Simulation summary

When rock-salt BaTe [Fm-3m] is calculated with DFT (LDA), the heat of formation is -1.8 eV/atom. In the lab, BaTe (Fm-3m) shows a formation enthalpy of -64.4 kcal/mol (298 K).

When bismuthinite (Bi2S3) [Pnma] is calculated with HSEsol, the heat of formation is -0.4 eV/atom. In experiments on it, the formation enthalpy is -143 kJ/mol, or -0.296 eV/atom (298 K).